Computed values

With vdW-DF-cx, we obtain for Al₅PAs₄ (R3m, no. 160) a conduction-band effective mass of 0.32 m_e.
Calculations on SnWO₅ (Pm, no. 6) (under biaxial strain of +0.75% in the (001) plane) with SevenNet-0 (machine-learned potential) yield a cell volume per atom of 14.5 A^3/atom.
Calculations on ZnSnO₂ (P4mm, no. 99) with PBE+D3(BJ) (remark: doubtful) yield a harmonic average of the effective mass of holes over crystal directions of 1.184 m_e.
With optB86b-vdW, we obtain for K₂BiNbO₆ (Pmm2, no. 25) (remark: doubtful) a DOS near EF (about ±0.2 eV) of 0.146 states/eV per atom.
With DFT-PBE, we obtain for orthorhombic tridymite (SiO₂) (C222₁, no. 20) (under biaxial strain of +2% in the (001) plane) a strain energy Es of 2.187 meV atom⁻¹ and an average in-plane stress (tensile positive) of 1.273 GPa.
With DFT-r2SCAN, we obtain for cubic SrRuO3 (Pm-3m) (at 10 GPa) a total magnetic moment per atom of 0.41 μ_B/atom. When SrRuO3 (orthorhombic) at ambient pressure is measured, the saturation moment per atom is 0.28 μB (low temperature).
With DFT-PBEsol, we obtain for HfSiO₄ (F-43m, no. 216) a lowest zone-centre optic mode frequency (negative when imaginary) of 54.32 cm-1, an average electronic part of the relative permittivity of 2.243, a long-wavelength refractive index n∞ averaged over polarisation directions of 1.498 and a birefringence (ne − no) of 0.000. When HfSiO4 (phase not stated) is measured, the electronic permittivity is 3.8.
With DFT-PBE, we obtain for an isolated sheet of SnPbSSe (+1.5% equibiaxial in-plane strain) a harmonic average of the effective mass of holes over crystal directions of 0.231 m_e, a strain energy Es of 4.497 meV atom⁻¹ and an average in-plane stress (tensile positive) of 1.020 N/m.